gas-phase dissociative ionization e⁻ + ZnEt2(AsH3) → ZnEt(AsH3)⁺ + C2H5 + 2 e⁻
functional: CCSD(T)//ωB97X-D3(BJ)
remark: not checked against measurements
thermochemical threshold energy at 0 K: 8.33 eV